DFT results

PBEsol on HSE06 geometries gives the Be–vacancy pair in C [Fd3̄m] (charge -3, spin 1/2, about Cs symmetry, nucleus: C with 3 C at 1.51 to 1.53 Å and 1 Be at 1.78 Å, 2.96 Å from the atom with the most spin, mean of 2 alike) (remark: not a gapped ground state in this method) a carbon-13 contact hyperfine coupling of 39.4 MHz, a ¹³C anisotropic hyperfine parameter b (A∥ = a + 2b) of 7.57 MHz and a spin density integrated over the atom's Voronoi cell of 0.066 electrons.
DD-PBE0 on HSE06 geometries predicts that a S dopant on a C site neighboring a Si vacancy in 4H-SiC (4H polytype, charge +1, spin 3/2, on the hexagonal site of Si and the quasi-cubic site of C, about Cs symmetry, nucleus: C with 4 Si at 1.88 to 1.90 Å, 2.91 Å from the atom with the most spin, mean of 2 alike) (remark: a state with opposed spins is lower; the ground state is unsure) has a carbon-13 contact hyperfine coupling of 5.99 MHz, a ¹³C anisotropic hyperfine parameter b (A∥ = a + 2b) of 1.51 MHz and a spin density integrated over the atom's Voronoi cell of 0.041 electrons.